Q: What does PBEsol give for trigonal C6Ta4VW (P3m1) (-3.6% biaxial strain in the (0001) plane)?
A: The density of states within about 0.4 eV of the Fermi level is 0.369 states/eV per atom.

Task: estimate the PBE result for monoclinic MoSi4Zr (P2) (+1.6% uniaxial strain along [001], other dimensions held).
Answer: density of states within about 0.4 eV of the Fermi level 0.318 states/eV per atom, energy relative to the unstrained cell 3.182 meV/atom and uniaxial stress, positive in tension 4.191 GPa

Task: estimate the r²SCAN result for NiPtAg2Cu4 (P4/mmm) (-2.4% biaxial strain in the (001) plane).
Answer: density of states within about 0.4 eV of the Fermi level 0.368 states/eV per atom

Task: estimate the WC result for monoclinic NbO8Ti3 (P2/m) (+0.5% biaxial strain in the (010) plane) (remark: doubtful).
Answer: density of states within about 0.4 eV of the Fermi level 0.313 states/eV per atom

Q: What does PBEsol give for rhombohedral Fe6Ge3LiSn (R3m) (-1.6% biaxial strain in the (0001) plane)?
A: The density of states within about 0.4 eV of the Fermi level is 0.758 states/eV per atom, the spin polarisation near the Fermi level is -51.52 %, the largest spin moment on one atom is 1.662 μB, the energy relative to the unstrained cell is 6.360 meV/atom and the mean in-plane stress, positive in tension is -5.414 GPa.

Task: estimate the PBE result for MoB2 (P63/mmc) (at 8 GPa).
Answer: density of states within about 0.4 eV of the Fermi level 0.284 states/eV per atom

Q: What does PBE give for Mo6PbSe4S4 (P-1) (-0.5% biaxial strain in the (001) plane) (remark: doubtful: the average over energy may be far from the value at the Fermi level itself, and can even change the other way)?
A: The density of states within about 0.4 eV of the Fermi level is 0.468 states/eV per atom.

Task: estimate the TPSS result for orthorhombic IrNb2O8W (Cmm2) (remark: doubtful).
Answer: density of states within about 0.4 eV of the Fermi level 0.326 states/eV per atom